Simulation summary

With r2SCAN+rVV10, we obtain for a-(Ta₂O₅)₀.₃₅₂(TiO₂)₀.₃₁(GeO₂)₀.₂₈₂(Nb₂O₅)₀.₀₅₆ (remark: a learned potential made the glass) a harmonic vibrational heat capacity per unit mass at 500 K of 0.448 J g⁻¹ K⁻¹ and a harmonic vibrational heat capacity per unit mass at 600 K of 0.465 J g⁻¹ K⁻¹.

Calculations on a-C₅₁H₄₉ (at.%, mass density 2.168 g cm⁻³) with r2SCAN+rVV10 (remark: a learned potential made the glass; the glass is under strong stress) yield a harmonic vibrational heat capacity per unit mass at 100 K of 0.154 J g⁻¹ K⁻¹, a harmonic vibrational heat capacity per unit mass at 150 K of 0.322 J g⁻¹ K⁻¹, a harmonic vibrational heat capacity per unit mass at 200 K of 0.509 J g⁻¹ K⁻¹, a harmonic vibrational heat capacity per unit mass at 250 K of 0.711 J g⁻¹ K⁻¹, a harmonic vibrational heat capacity per unit mass at 300 K of 0.923 J g⁻¹ K⁻¹ and a harmonic vibrational heat capacity per unit mass at 400 K of 1.34 J g⁻¹ K⁻¹.